Calculated properties

crystal & system & method & remark & work of cleaving inside the W, leaving its interfacial layer attached [J/m2] \\
\hline
coincidence interface of W(001) with TiN(001) & matched at 8:9 surface cells, rotated by 45°, TiN strained by -0.2% and -0.2% & r2SCAN+rVV10 & not checked against measurements; an idealized interface; a lower structure may exist; its electronic or magnetic state is unsure & 6.31 \\